Relaxed structures from a DFT study of these cases:
- Ca on Ga's site with added H near the interface of Al2O3 on GaN(0001)
- Ca on Ga's site near the interface of Al2O3 on GaN(0001)

They can include metastable forms and reference structures, such as a clean host or a free molecule. Learned potentials proposed many of the starting structures, and made any amorphous part.

A periodic cell (Al52CaGa74H4N75O79, charge +2, net moment 1 μB), relaxed in r2SCAN:
285
Lattice="11.4785 0 0 -0.4415 11.47 0 -0.3313 -0.3754 23.6772" pbc="T T T"
N 7.856 5.5 0.038
N 0.79 10.09 0.033
N 8.733 2.463 0.104
N 2.522 4.009 0.061
N 10.947 4.79 0.109
N 6.958 8.554 0.146
N 6.534 0.175 0.218
N 0.329 1.69 0.178
N 4.746 6.265 0.161
N 1.679 7.065 0.242
N 3.901 9.367 0.182
N 10.041 7.836 0.292
N 9.15 10.894 0.281
Ga 5.153 1.487 0.653
Ga 2.153 2.2 0.673
Ga 10.469 3.015 0.748
Ga 7.347 3.742 0.659
Ga 4.303 4.472 0.733
Ga 2.538 10.629 0.73
Ga 8.292 0.738 0.832
Ga 1.218 5.245 0.777
Ga 9.572 6.007 0.787
Ga 6.548 6.753 0.76
Ga 3.477 7.574 0.798
Ga 0.338 8.362 0.823
Ga 5.665 9.832 0.808
Ga 10.963 11.339 0.784
Ga 8.677 9.087 0.869
N 5.183 1.445 2.648
N 2.108 2.208 2.647
N 10.496 2.979 2.705
N 7.391 3.732 2.665
N 4.302 4.492 2.701
N 1.224 5.264 2.725
N 9.608 6.016 2.741
N 6.525 6.789 2.724
N 3.435 7.561 2.738
N 5.647 9.857 2.748
N 2.535 10.623 2.702
N 10.951 11.377 2.734
N 8.278 0.698 2.763
N 0.352 8.334 2.763
N 8.716 9.092 2.792
Ga 3.429 0.942 3.316
Ga 0.354 1.707 3.332
Ga 5.637 3.216 3.317
Ga 2.545 3.976 3.343
Ga 7.839 5.5 3.347
Ga 4.76 6.272 3.346
Ga 3.87 9.352 3.349
Ga 6.501 0.186 3.353
Ga 8.725 2.487 3.354
Ga 10.941 4.753 3.371
Ga 1.674 7.041 3.375
Ga 10.053 7.804 3.37
Ga 6.954 8.568 3.393
Ga 0.793 10.112 3.406
Ga 9.17 10.884 3.372
N 6.503 0.183 5.304
N 3.42 0.954 5.268
N 0.343 1.719 5.284
N 8.733 2.474 5.312
N 5.637 3.23 5.278
N 2.535 3.987 5.306
N 10.937 4.76 5.327
N 7.84 5.518 5.299
N 4.753 6.292 5.302
N 1.667 7.035 5.318
N 10.045 7.807 5.314
N 6.96 8.587 5.337
N 3.871 9.346 5.295
N 9.157 10.882 5.314
N 0.774 10.112 5.364
Ga 8.271 0.688 5.947
Ga 5.173 1.458 5.937
Ga 7.396 3.744 5.94
Ga 4.306 4.504 5.918
Ga 6.521 6.797 5.943
Ga 3.422 7.571 5.947
Ga 11.353 -0.048 5.958
Ga 2.097 2.205 5.959
Ga 10.497 2.977 5.965
Ga 1.219 5.262 5.983
Ga 9.598 6.03 5.958
Ga 0.328 8.297 5.981
Ga 8.739 9.095 5.961
Ga 5.627 9.87 5.952
Ga 2.567 10.645 5.953
N 2.727 10.683 7.841
N 11.226 0.08 7.852
N 8.245 0.687 7.898
N 5.189 1.484 7.881
N 2.095 2.192 7.927
N 10.491 2.998 7.923
N 7.405 3.742 7.886
N 4.309 4.514 7.862
N 9.57 5.998 7.906
N 6.535 6.81 7.887
N 3.422 7.57 7.899
N 0.301 8.117 7.878
N 8.773 9.089 7.916
N 5.662 9.869 7.9
N 1.224 5.221 7.953
Ga 6.487 0.201 8.548
Ga 8.726 2.457 8.531
Ga 5.639 3.246 8.501
Ga 2.581 3.96 8.548
Ga 4.765 6.298 8.49
Ga 6.995 8.6 8.516
Ga 3.892 9.357 8.533
Ga 3.456 0.934 8.575
Ga 0.32 1.721 8.605
Ga 10.901 4.768 8.579
Ga 7.827 5.516 8.56
Ga 1.677 7.014 8.575
Ga 10.059 7.744 8.583
Ga 9.146 10.902 8.557
Ca 0.768 10.113 8.761
N 5.625 3.25 10.421
N 4.778 6.317 10.409
N 6.997 8.657 10.444
N 6.471 0.242 10.493
N 3.381 0.902 10.545
N 8.731 2.446 10.466
N 2.602 3.963 10.505
N 7.807 5.523 10.519
N 10.071 7.74 10.548
N 3.836 9.371 10.487
N 9.211 10.88 10.516
N 0.337 1.645 10.616
N 10.873 4.747 10.551
N 1.691 7.023 10.573
Ga 1.224 5.199 11.02
Ga 10.456 2.943 11.143
Ga 7.382 3.712 11.054
Ga 4.377 4.553 11.075
Ga 6.509 6.86 11.077
Ga 3.487 7.577 11.103
Ga 8.779 9.101 11.108
Ga 5.64 9.91 11.055
N 0.788 9.991 11.072
Ga 8.255 0.674 11.172
Ga 5.138 1.524 11.171
Ga 2.122 2.209 11.219
Ga 9.52 6.005 11.29
Ga 2.608 10.62 11.343
Ga -0.155 -0.109 11.363
Ga 0.31 8.134 11.383
H 8.321 0.589 12.704
O 1.095 5.013 12.847
O 6.614 7.377 12.832
O 4.79 1.944 12.935
O 7.315 3.355 12.869
O 4.788 4.775 12.906
O 3.904 7.5 12.895
O 9.118 8.958 12.931
O 5.375 9.973 12.871
O 1.828 2.434 13.05
O 10.382 2.989 13.072
O 9.052 6.124 13.145
O -0.207 10.731 13.116
O 2.626 10.856 13.193
O 0.225 7.807 13.25
Al 5.603 3.306 13.748
Al 8.167 7.669 13.676
Al 0.492 3.573 13.801
Al 5.333 8.354 13.817
Al 8.716 2.898 13.895
Al 4.051 6.051 13.923
Al 0.855 6.332 13.997
Al 4.252 10.857 13.962
Al 10.58 9.156 14.155
Al 1.189 11.165 14.403
Al 2.834 2.414 14.543
O 8.639 1.321 14.747
O -0.289 5.195 14.843
O 2.462 6.167 14.764
Al 9.349 5.723 14.935
O 6.99 8.612 14.853
O 5.515 0.496 15.024
O 4.118 3.606 14.994
O 4.319 9.403 14.992
O 5.111 6.84 15.06
O 9.657 7.628 15.117
O 0.393 0.784 15.171
O 6.649 2.982 15.225
O 8.97 4.008 15.19
O 9.447 10.252 15.226
O 2.998 0.782 15.293
O 0.712 9.624 15.253
Al 10.125 0.513 15.398
O 1.353 3.146 15.357
Al 7.015 1.183 15.604
O 7.55 5.946 15.664
Al 7.961 9.642 15.953
Al 6.515 7.315 16.142
Al 7.456 4.225 16.293
Al 4.483 0.858 16.523
Al 2.452 6.509 16.503
Al 0.628 1.999 16.649
Al -0.13 5.095 16.649
O 7.248 11.099 16.559
Al 4.336 3.975 16.728
Al 4.097 9.167 16.681
O 10.32 1.493 16.84
O 0.749 6.578 16.808
O 2.62 8.226 16.84
Al 0.976 9.043 16.901
O 9.749 5.825 16.97
Al 9.613 7.608 17.049
O 7.968 8.276 17.094
O 6.143 1.451 17.216
O 3.811 2.388 17.296
O 5.914 4.54 17.363
O 3.21 5.217 17.422
O 5.339 8.047 17.36
O 10.757 8.905 17.442
O 0.051 3.596 17.524
O 3.982 10.762 17.468
O 8.493 3.831 17.779
Al 9.521 2.458 18.046
Al 7.131 0.366 18.085
O 1.504 1.4 18.124
O 1.55 9.841 18.472
Al 9.057 5.362 18.707
O 8.481 1.18 18.767
Al 3.302 2.327 18.985
O 9.688 7.217 19.009
Al 5.071 7.676 19.073
Al 10.271 9.321 19.119
Al 1.532 -0.025 19.197
Al 5.887 4.643 19.192
O 5.902 10.79 19.257
O -0.632 11.033 19.304
Al 0.309 3.469 19.388
O 2.139 3.678 19.384
Al 2.916 5.329 19.376
O 4.639 6.011 19.428
O 1.651 6.646 19.433
O 3.744 8.812 19.432
O 8.681 10.127 19.366
Al 4.09 10.653 19.368
O 10.547 2.208 19.498
O 10.695 4.959 19.476
O 3.391 0.603 19.601
Al 9.86 0.506 19.685
O 4.814 3.272 19.672
O 7.525 5.214 19.706
Al 1.937 8.447 19.654
Al -0.208 6.673 19.831
O 6.501 8.091 19.942
Al 7.111 9.686 19.868
O 0.104 8.509 20.087
O 1.577 -0.285 21.134
O 6.721 2.072 21.348
O 0.523 3.611 21.314
O 3.028 5.156 21.303
O 3.976 10.624 21.327
O 9.323 0.636 21.417
O 3.404 2.287 21.547
Al 5.235 2.94 21.539
O 5.799 4.77 21.537
O 2.033 8.642 21.474
O 8.948 3.859 21.577
Al 7.594 5.135 21.637
O 10.784 6.326 21.57
O 7.233 9.761 21.64
Al 3.16 0.458 21.661
O 8.018 6.92 21.731
O 4.827 7.644 21.744
O 10.02 9.267 21.747
Al 2.228 3.646 21.837
Al 0.469 9.591 21.756
Al 8.34 2.134 21.887
Al 10.597 4.521 21.892
Al 6.628 8.069 21.879
Al 4.473 5.899 21.969
Al 3.66 9.003 21.999
Al 9.623 7.532 22.139
Al 8.758 10.482 22.135
H -0.028 1.291 22.834
H 6.237 -0.229 22.873
H 1.342 6.72 22.898
N 3.087 0.512 23.643
N 5.255 2.867 23.645

A periodic cell (Al52CaGa74H4N75O79, charge +3), relaxed in r2SCAN:
285
Lattice="11.4785 0 0 -0.4415 11.47 0 -0.3313 -0.3754 23.6772" pbc="T T T"
N 7.862 5.5 0.044
N 0.794 10.091 0.035
N 8.739 2.462 0.112
N 2.527 4.006 0.061
N 10.951 4.788 0.117
N 6.535 0.176 0.222
N 0.331 1.691 0.182
N 4.747 6.266 0.165
N 1.681 7.067 0.244
N 6.96 8.555 0.151
N 3.902 9.367 0.184
N 10.043 7.838 0.294
N 9.152 10.896 0.28
Ga 5.153 1.486 0.656
Ga 2.154 2.199 0.678
Ga 7.351 3.743 0.664
Ga 4.304 4.474 0.736
Ga 2.54 10.63 0.732
Ga 8.294 0.736 0.837
Ga 10.473 3.015 0.757
Ga 1.224 5.247 0.779
Ga 9.576 6.011 0.792
Ga 6.55 6.754 0.764
Ga 3.477 7.576 0.803
Ga 0.34 8.364 0.824
Ga 5.665 9.833 0.812
Ga 10.964 11.34 0.786
Ga 8.68 9.091 0.872
N 5.178 1.45 2.651
N 2.104 2.212 2.654
N 10.494 2.983 2.714
N 7.387 3.738 2.668
N 4.299 4.498 2.703
N 1.223 5.272 2.728
N 9.605 6.024 2.745
N 6.522 6.795 2.728
N 3.431 7.568 2.744
N 2.532 10.628 2.703
N 10.948 11.382 2.735
N 8.276 0.701 2.769
N 0.349 8.34 2.764
N 8.713 9.1 2.798
N 5.642 9.863 2.753
Ga 3.425 0.944 3.322
Ga 0.35 1.706 3.343
Ga 5.633 3.22 3.319
Ga 2.542 3.982 3.345
Ga 4.756 6.279 3.35
Ga 6.498 0.19 3.357
Ga 8.72 2.491 3.355
Ga 10.94 4.76 3.372
Ga 7.836 5.505 3.35
Ga 1.669 7.049 3.383
Ga 10.053 7.811 3.377
Ga 6.951 8.575 3.397
Ga 3.865 9.359 3.359
Ga 0.79 10.117 3.407
Ga 9.171 10.89 3.384
N 6.492 0.193 5.309
N 3.409 0.958 5.275
N 0.332 1.72 5.298
N 8.718 2.485 5.312
N 5.625 3.239 5.28
N 2.524 4.001 5.306
N 10.927 4.773 5.327
N 7.83 5.531 5.302
N 4.741 6.306 5.306
N 1.653 7.052 5.327
N 10.041 7.821 5.322
N 6.949 8.6 5.342
N 3.857 9.361 5.306
N 9.156 10.894 5.329
N 0.766 10.121 5.355
Ga 8.258 0.7 5.947
Ga 5.16 1.467 5.939
Ga 7.381 3.756 5.94
Ga 4.295 4.518 5.917
Ga 6.509 6.811 5.947
Ga 11.358 -0.053 5.989
Ga 2.089 2.219 5.954
Ga 10.482 2.991 5.955
Ga 1.207 5.279 5.982
Ga 9.587 6.046 5.957
Ga 3.409 7.585 5.952
Ga 0.32 8.325 6.002
Ga 8.729 9.105 5.962
Ga 5.613 9.883 5.96
Ga 2.541 10.652 5.972
N 11.261 0.044 7.897
N 8.226 0.701 7.9
N 5.164 1.494 7.885
N 2.086 2.216 7.921
N 10.469 3.018 7.911
N 7.383 3.758 7.887
N 4.296 4.533 7.86
N 9.555 6.024 7.906
N 6.518 6.827 7.892
N 3.402 7.589 7.909
N 0.293 8.18 7.905
N 8.752 9.101 7.918
N 5.638 9.886 7.913
N 2.663 10.686 7.864
N 1.205 5.248 7.954
Ga 0.304 1.744 8.549
Ga 8.706 2.474 8.52
Ga 5.616 3.258 8.499
Ga 2.565 3.987 8.534
Ga 4.747 6.317 8.488
Ga 6.978 8.618 8.517
Ga 3.865 9.38 8.533
Ga 9.13 10.912 8.524
Ga 6.465 0.221 8.55
Ga 3.429 0.942 8.565
Ga 10.882 4.788 8.565
Ga 7.812 5.532 8.553
Ga 1.652 7.041 8.572
Ga 10.046 7.77 8.579
Ca 0.778 10.104 8.934
N 5.595 3.262 10.424
N 4.753 6.343 10.41
N 6.422 0.265 10.507
N 3.338 0.912 10.55
N 8.704 2.467 10.458
N 2.584 4.003 10.492
N 10.853 4.788 10.54
N 7.788 5.537 10.516
N 6.981 8.677 10.451
N 3.783 9.398 10.504
N 9.148 10.895 10.502
N 0.314 1.733 10.564
N 1.658 7.073 10.593
N 10.053 7.767 10.557
Ga 7.352 3.729 11.049
Ga 1.204 5.227 11.016
Ga 5.617 9.922 11.049
Ga 10.415 3.006 11.127
Ga 4.359 4.577 11.07
Ga 6.49 6.873 11.062
Ga 3.467 7.595 11.121
Ga 8.761 9.113 11.131
Ga 11.2 0.063 11.222
Ga 8.196 0.71 11.169
Ga 5.091 1.552 11.186
Ga 2.105 2.25 11.185
Ga 9.496 6.019 11.286
Ga 0.261 8.114 11.449
N 0.688 10.074 11.429
Ga 2.619 10.659 11.404
H 8.319 0.597 12.695
O 0.084 10.647 12.743
O 1.077 4.99 12.839
O 6.622 7.357 12.823
O 7.294 3.337 12.86
O 4.793 4.783 12.897
O 3.908 7.505 12.909
O 5.418 9.949 12.875
O 4.702 1.992 12.957
O 1.829 2.426 13.006
O 9.161 8.934 12.956
O 10.367 2.978 13.052
O 9.063 6.113 13.157
O 2.695 10.835 13.245
O 0.215 7.765 13.304
Al 8.163 7.641 13.668
Al 5.599 3.322 13.756
Al 0.495 3.525 13.783
Al 5.359 8.323 13.823
Al 8.7 2.883 13.887
Al 4.061 6.043 13.923
Al 0.865 6.279 14.02
Al 4.323 10.81 13.984
Al 10.561 8.989 14.278
Al 1.281 11.145 14.434
Al 2.897 2.392 14.459
O 8.632 1.298 14.731
O 2.477 6.133 14.761
O 7.017 8.577 14.849
O 0.36 0.725 14.927
O -0.279 5.157 14.863
O 5.502 0.515 15.017
O 4.13 3.613 14.997
Al 9.356 5.69 14.954
O 4.383 9.382 15.016
O 5.128 6.817 15.061
O 6.654 2.97 15.22
O 8.968 3.982 15.186
O 9.668 7.588 15.156
O 0.689 9.601 15.226
O 9.462 10.222 15.206
Al 10.138 0.495 15.336
O 2.978 0.79 15.323
O 1.388 3.093 15.309
Al 7.015 1.174 15.601
O 7.566 5.926 15.679
Al 7.971 9.621 15.951
Al 6.524 7.291 16.154
Al 7.46 4.201 16.301
Al 4.483 0.862 16.541
Al 2.48 6.512 16.49
O 7.24 11.074 16.532
Al 0.688 2.009 16.613
Al 4.335 3.972 16.732
Al -0.102 5.115 16.665
Al 4.124 9.161 16.704
O 10.399 1.501 16.75
O 0.759 6.634 16.754
O 2.644 8.227 16.803
Al 0.97 8.968 16.89
O 9.765 5.799 16.981
Al 9.595 7.576 17.108
O 7.963 8.264 17.102
O 6.159 1.437 17.215
O 3.832 2.39 17.323
O 5.921 4.529 17.366
O 3.203 5.213 17.423
O 5.348 8.022 17.369
O 10.743 8.889 17.435
O 0.119 3.604 17.508
O 3.997 10.759 17.473
O 8.517 3.793 17.772
O 1.513 1.339 18.05
Al 9.571 2.425 17.987
Al 7.15 0.342 18.07
O 1.543 9.802 18.45
O 8.535 1.142 18.696
Al 9.071 5.314 18.716
Al 3.374 2.331 19.029
O 9.686 7.187 19.011
Al 5.078 7.662 19.086
Al 10.292 9.331 19.117
Al 1.551 -0.043 19.159
Al 5.903 4.636 19.196
O 5.922 10.781 19.255
O -0.616 11.029 19.297
Al 0.332 3.461 19.382
O 2.166 3.651 19.391
Al 2.919 5.321 19.379
O 4.645 5.995 19.428
O 1.649 6.635 19.416
O 3.749 8.804 19.422
O 8.697 10.113 19.372
Al 4.109 10.646 19.377
O 10.577 2.194 19.455
O 10.719 4.945 19.465
O 3.4 0.592 19.591
Al 9.88 0.503 19.68
O 4.856 3.258 19.69
O 7.541 5.192 19.707
Al 1.939 8.437 19.654
Al -0.209 6.662 19.839
O 6.509 8.082 19.947
Al 7.127 9.673 19.871
O 0.103 8.494 20.085
O 1.589 -0.299 21.12
O 0.53 3.6 21.311
O 3.032 5.151 21.302
O 3.983 10.616 21.325
O 9.334 0.638 21.407
O 6.735 2.06 21.359
O 3.416 2.279 21.535
O 5.81 4.77 21.547
O 2.037 8.63 21.472
Al 5.256 2.936 21.559
O 8.96 3.852 21.58
Al 7.604 5.13 21.643
O 10.783 6.315 21.571
O 7.243 9.756 21.642
Al 3.162 0.449 21.659
O 8.023 6.915 21.734
O 4.83 7.64 21.742
Al 2.236 3.637 21.834
O 10.03 9.265 21.752
Al 0.475 9.588 21.757
Al 8.352 2.131 21.896
Al 10.607 4.511 21.902
Al 6.633 8.065 21.884
Al 4.478 5.894 21.972
Al 3.663 8.997 22.002
Al 9.628 7.529 22.141
Al 8.766 10.481 22.132
H -0.026 1.294 22.837
H 6.24 -0.228 22.877
H 1.348 6.722 22.9
N 3.089 0.512 23.643
N 5.259 2.867 23.649

A periodic cell (Al52CaGa74H4N75O79, charge +1), relaxed in r2SCAN:
285
Lattice="11.4785 0 0 -0.4415 11.47 0 -0.3313 -0.3754 23.6772" pbc="T T T"
N 7.875 5.503 0.038
N 0.801 10.096 0.028
N 8.752 2.461 0.113
N 2.537 4.008 0.067
N 10.965 4.788 0.128
N 6.968 8.557 0.145
N 6.545 0.178 0.221
N 0.341 1.692 0.185
N 4.755 6.271 0.163
N 1.69 7.068 0.244
N 3.911 9.372 0.187
N 10.056 7.839 0.287
N 9.162 10.894 0.279
Ga 5.167 1.488 0.667
Ga 2.162 2.199 0.695
Ga 7.368 3.744 0.677
Ga 4.318 4.477 0.749
Ga 2.549 10.635 0.742
Ga 8.304 0.735 0.847
Ga 10.484 3.013 0.775
Ga 1.236 5.249 0.797
Ga 9.587 6.012 0.804
Ga 6.562 6.755 0.772
Ga 3.486 7.579 0.815
Ga 0.351 8.367 0.833
Ga 5.676 9.835 0.823
Ga 10.972 11.343 0.798
Ga 8.69 9.088 0.88
N 5.184 1.455 2.65
N 2.11 2.216 2.659
N 10.499 2.986 2.72
N 7.392 3.742 2.669
N 4.306 4.503 2.706
N 1.228 5.276 2.735
N 9.61 6.028 2.748
N 6.528 6.799 2.728
N 3.436 7.573 2.746
N 2.537 10.633 2.703
N 10.952 11.386 2.737
N 8.282 0.704 2.771
N 0.355 8.345 2.764
N 8.719 9.102 2.799
N 5.648 9.867 2.755
Ga 3.429 0.95 3.328
Ga 5.636 3.227 3.324
Ga 6.501 0.196 3.36
Ga 0.352 1.711 3.35
Ga 8.721 2.496 3.361
Ga 2.546 3.988 3.352
Ga 10.942 4.766 3.378
Ga 7.838 5.513 3.355
Ga 4.759 6.287 3.354
Ga 1.673 7.057 3.388
Ga 10.057 7.818 3.383
Ga 6.954 8.581 3.401
Ga 3.868 9.367 3.363
Ga 0.793 10.125 3.413
Ga 9.174 10.895 3.39
N 6.496 0.195 5.312
N 3.414 0.959 5.279
N 0.336 1.72 5.304
N 8.721 2.487 5.318
N 5.63 3.24 5.285
N 2.531 4 5.312
N 10.932 4.775 5.332
N 7.835 5.532 5.307
N 4.748 6.306 5.31
N 1.66 7.054 5.33
N 10.047 7.824 5.326
N 6.955 8.601 5.347
N 3.864 9.363 5.309
N 9.16 10.896 5.334
N 0.772 10.122 5.358
Ga 8.265 0.698 5.943
Ga 5.167 1.465 5.936
Ga 2.096 2.214 5.949
Ga 10.49 2.989 5.95
Ga 7.388 3.755 5.937
Ga 4.304 4.516 5.914
Ga 6.518 6.811 5.943
Ga 3.418 7.585 5.944
Ga 11.368 -0.059 5.989
Ga 1.216 5.278 5.974
Ga 9.596 6.046 5.952
Ga 0.332 8.326 5.997
Ga 8.738 9.105 5.958
Ga 5.621 9.882 5.955
Ga 2.548 10.648 5.969
N 11.267 0.038 7.904
N 8.222 0.705 7.905
N 5.162 1.498 7.89
N 2.086 2.215 7.924
N 10.467 3.024 7.915
N 7.381 3.762 7.893
N 4.297 4.535 7.865
N 9.556 6.031 7.909
N 6.519 6.831 7.897
N 3.405 7.592 7.91
N 0.296 8.184 7.905
N 8.756 9.105 7.923
N 5.646 9.888 7.918
N 2.664 10.686 7.867
N 1.208 5.246 7.958
Ga 6.461 0.228 8.539
Ga 3.425 0.945 8.548
Ga 0.298 1.744 8.524
Ga 8.703 2.479 8.506
Ga 5.613 3.262 8.492
Ga 2.562 3.987 8.518
Ga 10.88 4.794 8.547
Ga 7.811 5.537 8.538
Ga 4.744 6.322 8.476
Ga 1.649 7.043 8.55
Ga 6.979 8.626 8.503
Ga 3.867 9.39 8.514
Ga 9.13 10.922 8.505
Ga 10.047 7.779 8.56
Ca 0.78 10.108 8.905
N 5.591 3.265 10.432
N 4.751 6.346 10.409
N 6.416 0.27 10.514
N 8.699 2.472 10.458
N 2.582 4.005 10.49
N 10.851 4.791 10.54
N 7.786 5.539 10.515
N 6.98 8.681 10.451
N 3.784 9.4 10.505
N 9.144 10.898 10.501
N 3.337 0.916 10.551
N 0.311 1.735 10.561
N 1.657 7.074 10.594
N 10.053 7.77 10.556
Ga 7.349 3.733 11.04
Ga 1.203 5.228 11
Ga 6.489 6.878 11.043
Ga 5.615 9.925 11.04
Ga 10.414 3.006 11.108
Ga 4.354 4.582 11.063
Ga 3.465 7.597 11.108
Ga 8.762 9.115 11.112
Ga 11.205 0.059 11.194
Ga 8.195 0.712 11.155
Ga 5.084 1.557 11.185
Ga 2.1 2.252 11.166
Ga 9.496 6.021 11.266
Ga 0.262 8.115 11.433
N 0.686 10.078 11.43
Ga 2.621 10.662 11.388
H 8.314 0.61 12.684
O 0.083 10.647 12.747
O 1.081 4.984 12.834
O 6.609 7.352 12.815
O 7.284 3.349 12.863
O 4.77 4.786 12.905
O 3.892 7.506 12.909
O 5.416 9.944 12.876
O 4.683 2.006 12.971
O 1.825 2.417 12.998
O 10.363 2.975 13.047
O 9.156 8.933 12.95
O 9.055 6.117 13.154
O 2.695 10.84 13.238
O 0.217 7.768 13.302
Al 8.151 7.641 13.645
Al 5.594 3.334 13.756
Al 0.495 3.515 13.766
Al 5.349 8.316 13.811
Al 8.698 2.882 13.871
Al 4.04 6.048 13.925
Al 0.853 6.271 14.006
Al 4.318 10.799 13.981
Al 10.558 8.986 14.259
Al 2.909 2.396 14.437
Al 1.271 11.162 14.4
O 8.613 1.296 14.717
O 2.456 6.142 14.773
O 7.015 8.57 14.844
O 0.341 0.734 14.909
O -0.294 5.157 14.853
Al 9.344 5.69 14.943
O 5.487 0.507 15.019
O 4.126 3.613 15.014
O 4.371 9.371 15.015
O 5.122 6.816 15.055
O 6.642 2.968 15.227
O 8.964 3.974 15.18
O 9.684 7.586 15.156
O 0.69 9.631 15.222
O 9.457 10.213 15.194
Al 10.114 0.485 15.312
O 2.964 0.801 15.317
O 1.379 3.092 15.3
Al 7.002 1.171 15.596
O 7.554 5.914 15.665
Al 7.97 9.61 15.948
Al 6.522 7.283 16.143
Al 7.464 4.192 16.305
Al 4.465 0.859 16.546
Al 2.442 6.492 16.511
O 7.242 11.068 16.525
Al 0.668 1.954 16.563
O 10.372 1.454 16.737
Al 4.342 3.963 16.747
Al -0.138 5.057 16.657
Al 4.105 9.142 16.701
O 0.746 6.531 16.832
O 2.603 8.222 16.797
Al 0.979 9.063 16.898
O 9.741 5.79 16.968
Al 9.619 7.573 17.095
O 7.974 8.248 17.09
O 6.155 1.423 17.215
O 3.837 2.385 17.357
O 5.932 4.521 17.379
O 3.225 5.216 17.428
O 5.343 8.013 17.361
O 10.762 8.895 17.434
O 0.048 3.533 17.49
O 3.984 10.747 17.46
O 8.527 3.78 17.771
O 1.47 1.26 17.975
Al 9.617 2.43 17.978
Al 7.167 0.344 18.067
O 1.56 9.819 18.464
O 8.549 1.152 18.69
Al 9.081 5.311 18.705
O 9.706 7.197 18.997
Al 3.446 2.35 19.088
Al 5.085 7.663 19.085
Al 10.283 9.304 19.132
Al 1.541 -0.034 19.16
Al 5.93 4.649 19.212
O 5.919 10.786 19.244
O 8.685 10.107 19.336
O -0.619 11.003 19.326
Al 0.342 3.454 19.378
O 2.175 3.637 19.352
O 10.748 4.949 19.412
Al 2.935 5.315 19.379
O 4.661 5.995 19.424
O 1.679 6.632 19.435
O 3.753 8.803 19.398
Al 4.102 10.646 19.367
O 10.6 2.177 19.467
O 3.4 0.6 19.574
Al 9.881 0.494 19.677
O 4.899 3.268 19.71
O 7.567 5.2 19.708
Al 1.95 8.435 19.657
Al -0.187 6.653 19.822
O 6.516 8.085 19.939
Al 7.124 9.68 19.869
O 0.121 8.481 20.076
O 1.597 -0.287 21.118
O 0.548 3.622 21.298
O 3.057 5.133 21.292
O 3.983 10.617 21.309
O 9.335 0.63 21.4
O 6.757 2.071 21.354
O 3.421 2.284 21.504
O 5.83 4.786 21.541
O 10.783 6.302 21.549
O 2.049 8.645 21.467
Al 5.286 2.947 21.598
O 8.983 3.854 21.576
O 7.25 9.761 21.634
Al 3.167 0.451 21.675
Al 7.626 5.137 21.669
O 8.035 6.925 21.724
O 4.834 7.646 21.728
O 10.034 9.264 21.724
Al 0.485 9.599 21.765
Al 8.369 2.132 21.908
Al 2.246 3.64 21.862
Al 10.624 4.509 21.933
Al 6.642 8.07 21.893
Al 4.488 5.899 21.983
Al 3.671 9.004 22.018
Al 9.642 7.526 22.142
Al 8.773 10.48 22.142
H -0.017 1.295 22.841
H 6.253 -0.226 22.877
H 1.356 6.722 22.901
N 3.099 0.519 23.638
N 5.269 2.873 23.643
